Computed values

When a neutral copper-site vacancy (VCu) in CaCuBN (space group P4/nmm) (32 atoms per supercell, pure elements as reference) is calculated with DFT-r2SCAN (remark: doubtful), the formation energy is 0.88 eV. We ran PET-MAD-S 1.6 (machine-learned potential) on a neutral silicon-site vacancy (VSi) in Hf2AlSi2 (space group Immm) (30 atoms per supercell, pure elements as reference) and found that its formation energy is 1.46 eV. When a neutral Mn vacancy in Hf2Mn3Ge (space group R-3m) (24-atom cell, from the pure elements) is calculated with DFT-PBEsol, the formation energy is 2.49 eV. We ran r2SCAN+D3(BJ) on a neutral selenium-site vacancy (VSe) (site 6 of 6) in a sheet of SnPt3S2Se6 (36 atoms per supercell, pure elements as reference) and found that its formation energy is 2.22 eV. We ran PET-MAD-S 1.6 (machine-learned potential) on a neutral gold-site vacancy (VAu) (site 4 of 7) in Au14CuGe (space group Amm2) (32 atoms per supercell, pure elements as reference) (remark: doubtful: it relaxed to a cell whose proportions differ from the given one's by over 8%) and found that its formation energy is 0.19 eV. We ran DFT (LDA) on a neutral As vacancy (site 3 of 4) in In3Al4As4Sb3 (space group P1) (42-atom cell, from the pure elements) (remark: doubtful: it includes the strain energy of another functional's geometry) and found that its formation energy is 2.78 eV. When a neutral native silver interstitial (Ag_i) in Ag9ZnIn2 (space group P4/mmm) (24 atoms per supercell, pure elements as reference) is calculated with DFT-PBEsol, the formation energy is 3.26 eV. When a neutral native arsenic interstitial (As_i) in In7PAs4Sb2 (space group P1) (28 atoms per supercell, pure elements as reference) is calculated with DFT-PBEsol (remark: doubtful), the formation energy is 2.44 eV.